Simulation summary

Q: What does PBEsol give for Fe2AlO4 spinel (biaxially strained by +0.75% in the (111) plane)?
A: The computed band gap is 0.0 eV.

Q: What does SevenNet-l3i5 (machine-learned potential) give for orthorhombic TiSi3O8 (space group C222)?
A: The energy of formation is -2.6 eV/atom.